Computed values

## GeVCSn (space group P4̄m2, no. 115)
DFT-PBE results
formation energy per atom: 0.5 eV per atom

## CaMn2S3 (space group P-3m1)
DFT-PBEsol results
formation energy per atom: -1.0 eV per atom

## B₂AsN (space group P4̄m2, no. 115)
DFT-PBEsol results
formation energy per atom: 0.0 eV per atom

## V2AsO5 (space group I41/amd)
PBE+U results
formation energy per atom: -2.1 eV per atom